{"compound": "Cd5STe5Zn", "space_group": "#156", "method": "optB86b-vdW", "theoretical energy gap [eV]": 0.2}